{"compound": "Sc₂SnO₂", "space_group": "I4/mmm", "system": "(100)-oriented surface, 5.3 Å thick", "method": "MACE-MPA-0 (machine-learned potential)", "surface formation energy [J m-2]": 0.81}
{"compound": "Y3ZnGa2", "space_group": "P-3m1", "system": "(10-10) surface, 12.9 Å film", "method": "DFT-PBEsol", "surface formation energy [J m-2]": 1.31}
{"compound": "Cd4ZnTe5", "space_group": "Cm", "system": "(010) surface, 4.5 Å film", "method": "DFT-PBEsol", "surface formation energy [J m-2]": 0.23}
{"compound": "ThIrSi3", "space_group": "I4mm", "system": "(100) surface, 4.2 Å film", "method": "PET-OMat-S (machine-learned potential)", "surface formation energy [J m-2]": 1.35}